Simulation summary

DFT-r2SCAN run on In4Pt3Sr2 (P-62m) finished: distance between the nearest platinum and indium atoms = 2.67 Å, distance between the nearest strontium and platinum atoms = 2.94 Å
r2SCAN+rVV10 run on Tl3SCl (C2/m) finished: distance between the nearest thallium and sulfur atoms = 2.86 Å, distance between the nearest thallium and chlorine atoms = 3.07 Å
r2SCAN+U+rVV10 run on NiCaKCl6 (C2) finished: distance between the nearest nickel and chlorine atoms = 2.25 Å, distance between the nearest calcium and chlorine atoms = 2.65 Å, distance between the nearest potassium and chlorine atoms = 3.07 Å
DFT-r2SCAN run on La5Li5Si4N12 (P-4b2) finished: distance between the nearest silicon and nitrogen atoms = 1.73 Å, distance between the nearest lithium and nitrogen atoms = 2.06 Å, distance between the nearest lanthanum and nitrogen atoms = 2.51 Å
DFT-r2SCAN run on Ga3V4Hf2N3 (C2/c) finished: distance between the nearest vanadium and nitrogen atoms = 2.01 Å, distance between the nearest hafnium and nitrogen atoms = 2.19 Å, first-neighbor distance r(Ga–Ga) = 2.67 Å
DFT-r2SCAN run on Na2P3 (Fmmm) finished: first-neighbor distance r(P–P) = 2.16 Å, distance between the nearest sodium and phosphorus atoms = 3.07 Å
DFT-r2SCAN run on CeNaKF6 (P-3) finished: distance between the nearest cerium and fluorine atoms = 2.21 Å, distance between the nearest sodium and fluorine atoms = 2.27 Å, distance between the nearest potassium and fluorine atoms = 2.67 Å
DFT-r2SCAN run on GaMn2N (C2/m) finished: distance between the nearest manganese and nitrogen atoms = 2.00 Å, distance between the nearest manganese and gallium atoms = 2.70 Å
r2SCAN+rVV10 run on CoAu3(NH3)6(CN)6·2H2O (P-1) finished: distance between the nearest oxygen and hydrogen atoms = 0.97 Å, distance between the nearest nitrogen and hydrogen atoms = 1.02 Å, distance between the nearest carbon and nitrogen atoms = 1.16 Å, distance between the nearest cobalt and nitrogen atoms = 1.95 Å, distance between the nearest gold and carbon atoms = 1.97 Å
DFT-r2SCAN run on Pd3YCa2 (Cmmm) finished: distance between the nearest yttrium and palladium atoms = 2.93 Å, distance between the nearest calcium and palladium atoms = 3.01 Å
DFT-r2SCAN run on GaMgCaLi (F-43m) finished: distance between the nearest calcium and gallium atoms = 3.03 Å, distance between the nearest lithium and calcium atoms = 3.03 Å, distance between the nearest lithium and magnesium atoms = 3.03 Å
r2SCAN+U run on CrPdF6 (R-3) finished: distance between the nearest chromium and fluorine atoms = 1.90 Å, distance between the nearest palladium and fluorine atoms = 2.04 Å
DFT-r2SCAN run on InAuYb (P-62m) finished: distance between the nearest gold and indium atoms = 2.84 Å, distance between the nearest ytterbium and gold atoms = 3.08 Å
DFT-r2SCAN run on Ga3O3N (R-3m) finished: distance between the nearest gallium and nitrogen atoms = 1.89 Å, distance between the nearest gallium and oxygen atoms = 1.91 Å
DFT-r2SCAN run on Al6PdSr2 (P-3m1) finished: distance between the nearest palladium and aluminum atoms = 2.69 Å, distance between the nearest strontium and aluminum atoms = 3.23 Å
DFT-r2SCAN run on RhAs2 (Pnnm) finished: distance between the nearest rhodium and arsenic atoms = 2.45 Å
DFT-r2SCAN run on InAc2NaS5 (Cmc2_1) finished: distance between the nearest indium and sulfur atoms = 2.46 Å, distance between the nearest sodium and sulfur atoms = 2.73 Å, distance between the nearest actinium and sulfur atoms = 2.94 Å
DFT-r2SCAN run on Mg2LaCa (Fm-3m) finished: distance between the nearest calcium and magnesium atoms = 3.44 Å, distance between the nearest lanthanum and magnesium atoms = 3.44 Å
r2SCAN+U+rVV10 run on InVSbF6 (P3) finished: distance between the nearest antimony and fluorine atoms = 2.03 Å, distance between the nearest vanadium and fluorine atoms = 2.04 Å, distance between the nearest indium and fluorine atoms = 2.44 Å
DFT-r2SCAN run on TaV5Mn6 (Cmmm) finished: distance between the nearest vanadium and manganese atoms = 2.56 Å, distance between the nearest tantalum and manganese atoms = 2.61 Å
DFT-r2SCAN run on Bi2SnMg8 (C2/m) finished: distance between the nearest magnesium and bismuth atoms = 3.03 Å, first-neighbor distance r(Mg–Mg) = 3.06 Å, distance between the nearest magnesium and tin atoms = 3.10 Å
r2SCAN+rVV10 run on VTeSe (C2/m) finished: distance between the nearest vanadium and selenium atoms = 2.46 Å, distance between the nearest vanadium and tellurium atoms = 2.76 Å
DFT-r2SCAN run on Mn17Zr2 (Cm) finished: first-neighbor distance r(Mn–Mn) = 2.45 Å, distance between the nearest zirconium and manganese atoms = 3.01 Å
DFT-r2SCAN run on AcLi2NaAs2 (P-3m1) finished: distance between the nearest lithium and arsenic atoms = 2.70 Å, distance between the nearest sodium and lithium atoms = 2.82 Å, distance between the nearest actinium and arsenic atoms = 3.24 Å
r2SCAN+rVV10 run on Ca2Bi4Sb (I4/mmm) finished: first-neighbor distance r(Bi–Bi) = 3.38 Å, distance between the nearest calcium and antimony atoms = 3.38 Å
r2SCAN+rVV10 run on YAsTe (P4/nmm) finished: first-neighbor distance r(As–As) = 2.87 Å, distance between the nearest yttrium and arsenic atoms = 3.06 Å, distance between the nearest yttrium and tellurium atoms = 3.07 Å
r2SCAN+rVV10 run on AlInZnTeSe3 (P1) finished: distance between the nearest aluminum and selenium atoms = 2.40 Å, distance between the nearest zinc and selenium atoms = 2.47 Å, distance between the nearest indium and selenium atoms = 2.60 Å, distance between the nearest aluminum and tellurium atoms = 2.62 Å
DFT-r2SCAN run on PtZr2 (I4/mcm) finished: first-neighbor distance r(Pt–Pt) = 2.75 Å, distance between the nearest zirconium and platinum atoms = 2.85 Å
DFT-r2SCAN run on Ti3AuS6 (R-3) finished: distance between the nearest titanium and sulfur atoms = 2.42 Å, distance between the nearest gold and sulfur atoms = 2.63 Å
r2SCAN+rVV10 run on Sn2SbSe (P4/mmm) finished: distance between the nearest tin and antimony atoms = 3.01 Å, distance between the nearest tin and selenium atoms = 3.01 Å
DFT-r2SCAN run on OsGdB4 (Pbam) finished: first-neighbor distance r(B–B) = 1.71 Å, distance between the nearest osmium and boron atoms = 2.26 Å, distance between the nearest gadolinium and boron atoms = 2.66 Å
DFT-r2SCAN run on Nb6YbK2Cl18 (R-3) finished: distance between the nearest niobium and chlorine atoms = 2.46 Å, distance between the nearest ytterbium and chlorine atoms = 2.72 Å, distance between the nearest potassium and chlorine atoms = 3.43 Å